Calculated properties

Calculations on orthorhombic IrPd₂Zn₈ (Immm, No. 71) with r2SCAN meta-GGA yield a shear modulus of 38.0 GPa, an elastic modulus of 104 GPa, a negative ratio of transverse to axial strain of 0.37, a mass density of 9.81 g/cm3, an incompressibility K of 134 GPa and an AU of 1.4.
Calculations on BaAg4Si2 (Cmmm) with r2SCAN meta-GGA yield a shear modulus of 32.2 GPa, an elastic modulus of 84.6 GPa, a negative ratio of transverse to axial strain of 0.31, a mass density of 7.23 g/cm3, an incompressibility K of 74.9 GPa and an AU of 0.79.
With r2SCAN meta-GGA, we obtain for In3S4 (Fd-3m) a shear modulus of 11.3 GPa, an elastic modulus of 32.0 GPa, a negative ratio of transverse to axial strain of 0.41, a mass density of 4.66 g/cm3, an incompressibility K of 61.5 GPa and an AU of 1.2.
Calculations on tetragonal Fe₂Rh₄ZnGa (P4/mmm, No. 123) with r2SCAN meta-GGA yield a shear modulus of 107 GPa, an elastic modulus of 275 GPa, a negative ratio of transverse to axial strain of 0.29, a mass density of 10.3 g/cm3, an incompressibility K of 217 GPa and an AU of 0.21.
With r2SCAN meta-GGA, we obtain for tetragonal Sc₂V₂Ge₂N (I4/mmm, No. 139) a shear modulus of 72.8 GPa, an elastic modulus of 179 GPa, a negative ratio of transverse to axial strain of 0.23, a mass density of 5.28 g/cm3, an incompressibility K of 111 GPa and an AU of 0.22.
Calculations on monoclinic Ca₃Ru₂Ge₄ (C2/m, No. 12) with r2SCAN meta-GGA yield a shear modulus of 38.4 GPa, an elastic modulus of 98.0 GPa, a negative ratio of transverse to axial strain of 0.28, a mass density of 5.46 g/cm3, an incompressibility K of 71.8 GPa and an AU of 0.88.
With r2SCAN meta-GGA, we obtain for trigonal Ca₂MgO₃ (P-3m1, No. 164) a shear modulus of 83.2 GPa, an elastic modulus of 205 GPa, a negative ratio of transverse to axial strain of 0.23, a mass density of 3.45 g/cm3, an incompressibility K of 129 GPa and an AU of 0.13.
With r2SCAN+U, we obtain for PbVO3 (P4mm) a shear modulus of 44.8 GPa, an elastic modulus of 109 GPa, a negative ratio of transverse to axial strain of 0.22, a mass density of 7.42 g/cm3, an incompressibility K of 46.8 GPa and an AU of 3.0.